Calculated properties

crystal; space group; system; functional; remark; result; measured
Cu2HgCl3I; P1; -; B1WC; -; theoretical bandgap energy 1.69 eV; -
HgHfCl6; R-3; +1.5% uniaxial strain along [0001]; r2SCAN meta-GGA; without LO-TO splitting; maximum zone-center phonon frequency (no LO-TO splitting) 338 1/cm; -
SnSi3; P-3m1; +4.5% uniaxial strain along [0001]; r2SCAN meta-GGA; -; mean atomic volume 24.2 Å3/atom; -
Tl2TeCl2Br4; I4/m; -; vdW-DF-C09; -; E_f -1.01 eV per atom; -
Rb2MnSnS4; I-42m; -; MACE-MPA-0 (machine-learned potential); -; "Voigt–Reuss–Hill shear modulus 12.74 GPa; Young's modulus E in the Hill approximation 32.34 GPa; ω_max(Γ) of the simulation cell 336.2 1/cm; ν_VRH 0.270; longitudinal sound speed in the polycrystalline material 3.395 km/s; transverse wave speed cT in a polycrystalline solid 1.907 km/s"; -
WTiSi2; P21/m; -; GGA-PBEsol; without LO-TO splitting; maximum zone-center phonon frequency (no LO-TO splitting) 453 1/cm; -
TiFe4Au; F-43m; -; EAM (force field); -; "Voigt–Reuss–Hill shear modulus 78.30 GPa; Young's modulus E in the Hill approximation 206.6 GPa; elastic stiffness constant C11 280.3 GPa; elastic stiffness constant C12 145.6 GPa; elastic stiffness constant C44 86.57 GPa; ω_max(Γ) of the simulation cell 426.9 1/cm"; -
PdS2Cl6; P-1; at 4 GPa; HSE06+D3; -; frequency of the lowest Γ-point optical mode (negative values denote imaginary frequencies) 63.15 1/cm; -
PtCl3I; C2/m; +1.2% biaxial strain in the (001) plane; r2SCAN+D3(BJ); doubtful: this method may have relaxed the cell to another structure than the given one; frequency of the lowest Γ-point optical mode (negative values denote imaginary frequencies) 49.05 1/cm; -
ScSbSe; P4/nmm; +1.5% uniaxial strain along [001]; MACE-MPA-0 (machine-learned potential); -; frequency of the lowest Γ-point optical mode (negative values denote imaginary frequencies) 53.21 1/cm; -
Cr3N; P6322; -; r2SCAN meta-GGA; -; mean atomic volume 10.0 Å3/atom; -
Y5Co4Cu; P4/mmm; -; GGA-PBEsol; -; compression modulus 91 GPa; -
KAgTe; P-6m2; -; RPA@r2SCAN; -; E_f -0.73 eV per atom; -
Ga3Al2P2Sb3; R3m; on the lattice of Ga3Al2P2As3; HSE06 hybrid DFT; -; theoretical min. direct gap 1.147 eV; -
Cr3Si; Fm-3m; +0.8% uniaxial strain along [001]; DFT-LDA; doubtful: the run may have ended in a false, metastable or unconverged electronic or spin state; magnetization M 0.00 μB/atom; -
AsSAt; P21/m; -; HLE16; -; CBM effective mass 0.29 m₀; -
Nb2Ru; P-3m1; at 4 GPa; HISS; -; mean atomic volume 15.8 Å3/atom; -
MgZnCd5Te7; Cm; -; HSE06 hybrid DFT; -; "smallest first-neighbour distance of cadmium 2.831 Å; maximum first-shell Cd–neighbour separation r_max 2.843 Å"; -
Hf2ZrPt3Ni3Zn3; Imm2; -; r2SCAN+rVV10; doubtful: the cell and its end members may not have kept one structure; E_mix (ref. HfPtNiZn and ZrPtNiZn, both F-43m) 0.126 meV atom⁻¹; -
NaBaCaAgBr6; R3; -; r2SCAN meta-GGA; -; "relative permittivity εr (electronic contribution, averaged over directions) 3.137; orientationally averaged refractive index in the long-wavelength limit 1.771; signed birefringence (nε − nω) -0.003"; -
LuPtP; Amm2; -; HSE12s; -; mean atomic volume 18.2 Å3/atom; -
Mo4GeSn3; P-43m; -; HSE06 hybrid DFT; -; "density of states within about 0.2 eV of the Fermi energy 0.187 states/eV per atom; spin polarisation of the electronic states near the Fermi level 2.16 %; largest local magnetic moment (spin contribution) 1.977 μB"; -
L21 MnCo2Si; -; -; PBEsol+SOC; -; "density of states within about 0.2 eV of the Fermi energy 0.301 states/eV per atom; largest local magnetic moment (spin contribution) 2.944 μB; magnitude of the largest atomic orbital magnetic moment 0.027 μB"; ordered moment = 3.57 μB (Heusler, for Mn)
TiPd; P4/mmm; -; HSE06 hybrid DFT; -; "density of states within about 0.4 eV of the Fermi energy 0.809 states/eV per atom; ω_max(Γ) of the simulation cell 248.9 1/cm"; -
Ba2SrPbPt2O6; Cm; -0.8% biaxial strain in the (010) plane; HSE06 hybrid DFT; -; "total energy per atom referenced to zero strain 1.229 meV atom⁻¹; average in-plane normal stress (+ tensile, − compressive) -1.548 GPa"; -
CoNiCuSn2; P3m1; -; GGA-PBEsol; -; "elastic stiffness constant C33 261.5 GPa; elastic stiffness constant C44 53.11 GPa; ν_VRH 0.314; longitudinal sound speed in the polycrystalline material 4.943 km/s; transverse wave speed cT in a polycrystalline solid 2.572 km/s; ΘD (elastic) 344.8 K"; -
Ti3Cu; I4/mmm; -; OFR2; -; "density of states within about 0.2 eV of the Fermi energy 1.449 states/eV per atom; average Fermi velocity 1.811 10⁵ m/s"; -
LiBa2AgSb2; P-6m2; -; GGA-PBEsol; -; "hole effective mass mh* harmonically averaged over directions 0.106 m₀; Voigt–Reuss–Hill shear modulus 27.48 GPa; Young's modulus E in the Hill approximation 66.96 GPa; elastic stiffness constant C11 89.77 GPa; elastic stiffness constant C12 24.06 GPa"; -
L12 NbRu3; Pm-3m; -2.4% biaxial strain in the (111) plane; DFT-LDA; -; mean atomic volume 13.6 Å3/atom; -
Y3AlSb4; R3m; -; GGA-PBEsol; -; CBM effective mass 0.13 m₀; -
Nb2CN; Amm2; -; r2SCAN meta-GGA; -; mean atomic volume 11.9 Å3/atom; -
SrS; R3m; -; r2SCAN meta-GGA; -; "frequency of the lowest Γ-point optical mode (negative values denote imaginary frequencies) 93.59 1/cm; average lattice thermal conductivity at 300 K 5.776 W/(m K); lattice thermal conductivity κ⊥ (normal to c) at 300 K 5.999 W/(m K); lattice thermal conductivity κL along c at 300 K 5.330 W/(m K); mean κ_lat of the monoisotopic crystal at T = 300 K 5.809 W/(m K)"; -